Task: estimate the an optimally tuned hybrid (PBE-based) result for LiNbO3-type ZnSnO3 (space group R3c).
Answer: tuned percentage of short-range HF exchange 24.5 % and quadratic spread of the Wannier function used to tune the functional 0.96 Å²

Task: estimate the a learned potential (on structures that it relaxed and DFT didn't) result for Fe₂Ni₁₅Y₂ (space group R3̄m, rhombohedral) (ion: Ni, by: vacancy, directions: 1).
Answer: E_m(V_Ni) along the lowest-barrier path (MLIP) 0.96 eV

Q: What does PBEsol give for Rh₃Sb₂Sr (space group C2/m, monoclinic)?
A: The net magnetization is 0.00 Bohr magnetons per atom.

Q: What does RPBE give for a (001) slab of AsMgPt₅ (space group P4/mmm, tetragonal) (remark: on (001), next to Pt)?
A: The RPBE dissociative adsorption energy of O₂ (adjacent fragments) is -0.09 eV.

Task: estimate the r2SCAN+rVV10 result for Ba₇N₆Ti (space group Pbcn, orthorhombic).
Answer: bulk modulus K 59 GPa

Task: estimate the r²SCAN result for a (011) slab of B₄BaO₇ (space group Pnma, orthorhombic).
Answer: surface formation energy 0.79 J/m2

Task: estimate the r2SCAN+rVV10 result for BCsF₄ (space group Pnma, orthorhombic).
Answer: shear modulus 7 GPa and modulus of elasticity in tension 19 GPa

Q: What does r2SCAN+rVV10 give for F₆PdTl (space group P1̄, triclinic)?
A: The shear modulus is 18 GPa and the modulus of elasticity in tension is 48 GPa.

Task: estimate the r²SCAN result for Ca₇Hf₁₂O₃₂Pb (space group Cm, monoclinic).
Answer: enthalpy of formation -3.54 eV per atom

Task: estimate the r²SCAN result for Al₅BaCuPt (space group Imm2, orthorhombic).
Answer: V/N 19.3 Å³/atom

Q: What does r2SCAN+U (on a learned potential's structures, which DFT didn't relax again where its forces were small, with any size correction from that potential's own relaxations) give for orthorhombic bixbyite Mn₂O₃ (remark: here with no correction for the supercell's size)?
A: The 3D migration barrier of interstitial H is 0.443 eV.

Q: What does r²SCAN give for a (210) slab of As₄MoTa₄ (space group I4/m, tetragonal)?
A: The surface formation energy is 1.33 J/m2.